Computed values

Q: What does r²SCAN+rVV10 give for a surface Ru atom (bonded to H and 9 Ru; level with the adsorbate-free surface's top heavy atom; one of 2 alike) beside reacted (benzene)(1,3-cyclohexadiene)ruthenium (split into C12H13Ru (on Ru) and H (on Ru)) on bare Ru(0001) (coverage 0.99 per nm²) (remark: other products may be lower)?
A: The r(Ru-H) is 1.90 angstrom, the shortest Ru–Ru bond length is 2.57 angstrom and the longest Ru–Ru bond length is 2.73 angstrom.

Task: estimate the r²SCAN+rVV10 result for a surface Ru atom (bonded to H, 6 Al and 4 Ru, and to S of the adsorbate; 0.2 Å above the adsorbate-free surface's top heavy atom) beside reacted EtSH (split into C2H5S (on Ru) and H (on Ru)) on clean (110) surface of RuAl (surface concentration Γ = 1.00 nm⁻²) (remark: other products may be lower).
Answer: r(Ru-H) 1.78 angstrom, shortest Ru–Al bond length 2.61 angstrom, length of the longest ruthenium–aluminum bond 2.73 angstrom, shortest Ru–Ru bond length 2.96 angstrom, longest Ru–Ru bond length 3.11 angstrom and bond length between surface Ru and adsorbate S 2.31 angstrom